Computed values

According to DFT-PBE, Au2PbSnO4 [#164] (at 5 GPa) has an average DOS within approximately ±0.2 eV of the Fermi level of 0.345 states/eV per atom.
At the PBE+SOC level, CuSn4 [#68] (-1% uniaxial strain along [010]) shows an average DOS within approximately ±0.2 eV of the Fermi level of 0.437 states/eV per atom.
At the WC level, Ru (-2.4% biaxial strain in the (11-20) plane) shows an average DOS within approximately ±0.2 eV of the Fermi level of 0.769 states/eV per atom, a mean carrier speed at the Fermi energy of 6.721 10⁵ m/s, a strain-induced change in total energy of 37.44 meV per atom and an avg. in-plane stress (+ = tension) of -19.03 GPa.
At the DFT (LDA) level, MoRu [P-6m2] (+0.8% biaxial strain in the (0001) plane) shows an average DOS within approximately ±0.2 eV of the Fermi level of 0.927 states/eV per atom, a mean carrier speed at the Fermi energy of 4.997 10⁵ m/s, a strain-induced change in total energy of 3.672 meV per atom and an avg. in-plane stress (+ = tension) of 4.728 GPa.
At the DFT-PBE level, SnZnSe2 [#123] (on the lattice of SnZnTe2) shows an average DOS within approximately ±0.2 eV of the Fermi level of 0.523 states/eV per atom and a mean carrier speed at the Fermi energy of 5.378 10⁵ m/s.
According to BLYP, AlB2-type MoB2 (-2% biaxial strain in the (0001) plane) has an average DOS within approximately ±0.2 eV of the Fermi level of 0.565 states/eV per atom, a mean carrier speed at the Fermi energy of 5.762 10⁵ m/s, a strain-induced change in total energy of 13.33 meV per atom and an avg. in-plane stress (+ = tension) of -11.63 GPa.
At the DFT (LDA) level, KBiHf2Se6 [#123] (remark: doubtful) shows an average DOS within approximately ±0.2 eV of the Fermi level of 0.155 states/eV per atom.
According to DFT-r2SCAN, LaCu2Sn2 [#129] (+4.5% uniaxial strain along [001], other dimensions held) (remark: doubtful: the k-mesh, or the interpolation on it, may be too coarse) has an average DOS within approximately ±0.2 eV of the Fermi level of 0.349 states/eV per atom.
At the DFT-PBE level, NbW2Mo [#10] (+2% biaxial strain in the (001) plane) shows an average DOS within approximately ±0.2 eV of the Fermi level of 0.434 states/eV per atom, a mean carrier speed at the Fermi energy of 7.451 10⁵ m/s, a strain-induced change in total energy of 16.61 meV per atom and an avg. in-plane stress (+ = tension) of 7.972 GPa.
At the DFT-PBEsol level, ThCr2Si2-type LaCo2P2 [I4/mmm] shows an average DOS within approximately ±0.2 eV of the Fermi level of 0.847 states/eV per atom.
At the DFT (LDA) level, MoCu [P4/mmm] shows an average DOS within approximately ±0.2 eV of the Fermi level of 0.655 states/eV per atom and a mean carrier speed at the Fermi energy of 5.837 10⁵ m/s.
According to DFT-r2SCAN, Ta3V3GaGe [R3] (+1.5% biaxial strain in the (10-10) plane) has an average DOS within approximately ±0.2 eV of the Fermi level of 1.352 states/eV per atom.